LuFCl2 (space group C2/c), at 16 GPa; r²SCAN; volume per atom: 16.5 Å3/atom
BiAgOSe (space group P4/nmm), +3% (110) biaxial strain, out-of-plane dimension fixed; PBEsol; energy difference ΔE with respect to the unstrained lattice: 17.86 meV/atom; average in-plane normal stress (+ tensile, − compressive): 4.756 GPa
InGaPBi (space group P3m1); PBEsol; volume per atom: 28.3 Å3/atom
Pb2SrTe3 (space group Immm); PBEsol; volume per atom: 34.5 Å3/atom
TlScS2 (space group R-3m); TPSS; electron effective mass: 0.78 m_e
TaAgPd (space group Ama2); SOGGA; electronic DOS in a window of about ±0.4 eV centered on the Fermi energy: 0.510 states/eV per atom; VRH shear modulus G: 73.41 GPa; VRH Young's modulus: 197.1 GPa; maximum zone-centre vibrational frequency of the computational cell: 207.0 1/cm; energy of mixing ΔE_mix (reference states: TaPd2 and TaAg2, both in space group Cmcm): -33.54 meV/atom; Hill-averaged Poisson ratio: 0.343
InHf2N (space group R-3m); MACE-MPA-0 (machine-learned potential); formation enthalpy: -1.03 eV/atom
BaAsO3 (space group R3m); MACE-MPA-0 (machine-learned potential); volume per atom: 18.6 Å3/atom
AlPdZrLi (space group F-43m); PET-MAD-S 1.6+D3(BJ) (machine-learned potential); volume per atom: 15.6 Å3/atom
CsBa2O6I (space group R3); PBEsol (remark: doubtful); volume per atom: 19.9 Å3/atom
Ni2NbSi2 (space group I4/mmm); HSEsol; lowest optical-branch frequency at the BZ center (negative for an imaginary mode): 168.2 1/cm
SnCaSr2Te2Se2 (space group P2/m), +2.4% shear deformation between [001] and [010]; PBEsol (remark: without LO-TO splitting); highest optical phonon frequency at Γ: 214 1/cm
AlGaCu (space group P4/nmm); MACE-MPA-0 (machine-learned potential); formation enthalpy: -0.14 eV/atom
H4NF-III, +4.5% shear deformation between [110] and [001]; AK13; theoretical E_g (direct): 8.701 eV
beta-cobalt monoaluminide; HSE06; volume per atom: 11.1 Å3/atom
carbon (space group Fd-3m), uniaxially strained by +2.4% along [111]; r²SCAN; a-axis length: 3.590 angstrom; crystallographic density D_x: 3.451 g/cm³; mean nearest-neighbour (NN) spacing: 1.546 angstrom; shortest C–neighbor distance in the first coordination shell: 1.546 angstrom; d_max from C to its first coordination shell: 1.580 angstrom; average transverse strain: -0.100 % [experimental value: unstrained C (diamond, Fd-3m): a = 3.56 Å (298 K), density 3.51 g/cm³ (type IIa)]